DFT results

At the DFT (PBEsol) level, the (110) face of MgNbCo2 (space group Fm-3m, #225) (film thickness 6.3 Å) shows a magnetization M of 0.00 μB per atom. At the HSE12 level, MnHfSb2 (space group P-3m1) shows a magnetization M of 1.08 μB per atom. At the DFT (PBEsol) level, the (110) face of FeCo4Al3 (space group P4/mmm, #123) (film thickness 4.0 Å) shows a magnetization M of 0.74 μB per atom. At the DFT (LDA) level, Cs2OsCl6 (space group Fm-3m, #225) shows a magnetization M of 0.22 μB per atom. At the DFT (PBEsol) level, FeMn2Co3Pt4 (space group Amm2, #38) shows a magnetization M of 1.57 μB per atom. According to DFT (PBEsol), the (100) face of FeNi5Ga2 (space group I4/mmm, #139) (film thickness 9.2 Å) has a magnetization M of 0.53 μB per atom. At the DFT (r2SCAN) level, Sr2IrCo (space group R3m, #160) shows a magnetization M of 0.55 μB per atom. According to HISS, a (11-20)-oriented film of Rb2K2BeAs2 (film thickness ~8 Å, plane indexed on the ordered lattice, Fe replacing the outermost Be atoms) has a magnetization M of 0.38 μB per atom. At the PBEsol+SOC level, the (100) face of Pr2Pt2In (space group P4/mbm, #127) (film thickness 3.9 Å) shows a magnetization M of 0.99 μB per atom. At the r2SCAN+rVV10 level, the (100) face of Fe2Ni5 (space group C2/c, #15) (film thickness 10.9 Å) shows a magnetization M of 1.40 μB per atom. At the DFT (PBEsol) level, the (11-20) surface of HCoOCl (space group P63mc) (8.2 Å film) shows a magnetization M of 0.75 μB per atom. At the DFT (LDA) level, a (100)-oriented film of FeSb2O6 (ca. 9 Å thick, outermost oxygen exchanged for selenium) shows a magnetization M of 0.43 μB per atom. According to DFT (LDA), an atomically thin sheet of Hf2VS4Se2 (space group C2/m, #12) (layer number N = 1) has a magnetization M of 0.12 μB per atom. At the HSE06+D3(BJ) level, RhSeSO8 (space group Cm, #8) shows a magnetization M of 0.09 μB per atom. According to hybrid DFT (HSE06), MgVO3 (space group Cmcm, #63) has a magnetization M of 0.20 μB per atom. According to optPBE-vdW, the (010) face of NiCo2Se4 (space group C2/m, #12) (film thickness 5.3 Å) has a magnetization M of 0.12 μB per atom.